Calculated properties

According to r²SCAN+rVV10, a neutral Ge atom on Ga's site in bare GaAs(111)B-(2×2) (surface cell area 1.66 nm²) has an average Ge–host bond length for Ge in the second atomic layer of 2.43 angstrom.